First-principles data

aqueous-phase Si–N bond cleavage by H2O in the silicon nitride model cluster SiF3-NHSiH3, model with 2 extra explicit waters, reacting associatively in pure water by ωB97M-V/C-PCM//B3LYP-D4 (remark: this method missed its lab check; ωB97M-V's Si-N barriers are far below those from measured etch rates) => Δ‡G at 25 °C (greatest increase from the reactants or any preceding local minimum) 47.8 kJ mol⁻¹, per-bond log10 TST rate (rate in s⁻¹) in water alone at T = 25 °C 4.4
the aqueous cleavage of the Si-N bond of SiF3-NHSiH3 (a cluster model of silicon nitride) by OH⁻, 2 further explicit waters, etchant at 1 mol/L, associative path by PBE0-D3(BJ)/SMD//B3LYP-D4 (remark: this method missed its lab check; ωB97M-V's Si-N barriers are far below those from measured etch rates) => Δ‡G at 25 °C (greatest increase from the reactants or any preceding local minimum) 52.2 kJ mol⁻¹, log10 of the per-bond transition state theory rate in s⁻¹ at 25 °C in 1 M etchant 3.6
HF-induced Si–C bond scission in Si(OH)3–CH3 (low-k OSG cluster model) in water, 6 extra explicit H2O, [etchant] = 1 M, associative alternative to the lowest pathway found by r2SCAN-D4/SMD//B3LYP-D4 (remark: this method missed its lab check) => Δ‡G at 25 °C (greatest increase from the reactants or any preceding local minimum) 150.9 kJ mol⁻¹
Si–Si bond scission by aqueous OH⁻ in SiF3-Si(SiH3)(GeH3)2 (SiGe cluster model), 3 additional explicit H₂O, etchant at 1 mol L⁻¹, associative reaction path by ωB97M-V/C-PCM//B3LYP-D4 (remark: this method missed its lab check) => Δ‡G at 25 °C (greatest increase from the reactants or any preceding local minimum) 46.0 kJ mol⁻¹, log10 of the per-bond transition state theory rate in s⁻¹ at 25 °C in 1 M etchant 4.7
neutral Si–Ge bond hydrolysis in Si(GeH3)(OH)2–GeH3 (SiGe cluster model) in water, no further explicit waters, etchant at 1 mol/L, an alternative to the lowest path found, direct path with no adduct by LC-ωPBE-D3(BJ)/SMD//B3LYP-D4 (remark: this method missed its lab check; ωB97M-V's barriers for Ge and SiGe are far above those from measured etch rates) => Δ‡G at 25 °C (greatest increase from the reactants or any preceding local minimum) 146.4 kJ mol⁻¹
the aqueous oxidation of the Si-Ge bond of Si(GeH3)3-GeH3 (a cluster model of SiGe) by H2O2 with F⁻, 3 further explicit waters, etchant at 1 mol/L, its parts already together, multistep oxidation by r2SCAN-D4/SMD//B3LYP-D4 (remark: this method missed its lab check; ωB97M-V's barriers for Ge and SiGe are far above those from measured etch rates) => Δ‡G at 25 °C (greatest increase from the reactants or any preceding local minimum) 78.9 kJ mol⁻¹, log10 of the Eyring rate constant per bond (s⁻¹) at 25 °C and 1 M preassociated etchant -1.0
water attack on the Si-H bond of the SiH(GeH3)2-H cluster (model for SiGe), aided by NH3, in aqueous solution, 3 extra explicit H2O, [etchant] = 1 M, associative alternative to the lowest pathway found by r2SCAN-D4/SMD//B3LYP-D4 (remark: this method missed its lab check) => Δ‡G at 25 °C (greatest increase from the reactants or any preceding local minimum) 85.7 kJ mol⁻¹
cleavage of the Zr-N bond by aqueous F⁻ in the ZrF3-NHZr(OH)3 cluster model of an oxidized Zr nitride surface, 3 additional explicit H₂O, etchant at 1 mol L⁻¹, path starting with binding of the new group at the metal center by ωB97M-V/C-PCM//B3LYP-D4 (remark: this method missed its lab check; the metal has fewer neighbors than in many solids, so may react far more easily than its film; the metal may hold too few waters; ωB97M-V's barriers on metals are below measured ones; forms with a further bridge, which can be much lower, were left out) => Δ‡G at 25 °C (greatest increase from the reactants or any preceding local minimum) 89.1 kJ mol⁻¹, log10 of the per-bond transition state theory rate in s⁻¹ at 25 °C in 1 M etchant -2.8
H3O⁺-assisted cleavage of the Si–N bond of Si(NHSiH3)(NH2)2-NH2 (a Si3N4 model cluster) by H3PO4 in water, 3 extra explicit H2O, [preassociated etchant] = 1 M, associative alternative to the lowest-energy path found by LC-ωPBE-D3(BJ)/SMD//B3LYP-D4 (remark: this method missed its lab check; ωB97M-V's Si-N barriers are far below those from measured etch rates) => Δ‡G at 25 °C (greatest increase from the reactants or any preceding local minimum) 46.1 kJ mol⁻¹
H3O⁺-assisted cleavage of the Si–N bond of Si(NH2)2(OH)-N(SiH3)2 (a Si3N4 model cluster) by H3PO4 in water, 3 extra explicit H2O, [preassociated etchant] = 1 M, associative alternative to the lowest-energy path found by LC-ωPBE-D3(BJ)/SMD//B3LYP-D4 (remark: this method missed its lab check; ωB97M-V's Si-N barriers are far below those from measured etch rates) => Δ‡G at 25 °C (greatest increase from the reactants or any preceding local minimum) 30.9 kJ mol⁻¹
Sn-O bond breaking by acid hydrolysis (H3O⁺, aqueous) in the SnF3-OSn(OH)3 cluster model of SnO2, 1 M etchant, +3 explicit H2O, hydrolytic cleavage by LC-ωPBE-D3(BJ)/SMD//B3LYP-D4 (remark: this method missed its lab check; the metal has fewer neighbors than in many solids, so may react far more easily than its film; the metal may hold too few waters; ωB97M-V's barriers on metals are below measured ones; forms with a further bridge, which can be much lower, were left out) => Δ‡G at 25 °C (greatest increase from the reactants or any preceding local minimum) 65.5 kJ mol⁻¹, log10 of the per-bond transition state theory rate in s⁻¹ at 25 °C in 1 M etchant 1.3
the aqueous cleavage of the Hf-O bond of Hf(OH)3-OHf(OH)3 (a cluster model of HfO2) by OH⁻, 4 further explicit waters, etchant at 1 mol/L, hydrolysis by PBE0-D3(BJ)/SMD//B3LYP-D4 (remark: this method missed its lab check; the metal has fewer neighbors than in many solids, so may react far more easily than its film; the metal may hold too few waters; ωB97M-V's barriers on metals are below measured ones; forms with a further bridge, which can be much lower, were left out) => Δ‡G at 25 °C (greatest increase from the reactants or any preceding local minimum) 57.8 kJ mol⁻¹, log10 of the per-bond transition state theory rate in s⁻¹ at 25 °C in 1 M etchant 2.7